1. MnAl [Pm-3m, No. 221]: hybrid DFT (HSE06) density of states within about 0.2 eV of the Fermi level 0.281 states/eV per atom, spin polarisation near the Fermi level -42.06 %, largest spin moment on one atom 3.632 μB [experimental value: MnAl (τ, P4/mmm): ordered moment = 1.94 μB (for Mn)]
2. SrPd3B [Imma]: GAM density of states within about 0.2 eV of the Fermi level 0.315 states/eV per atom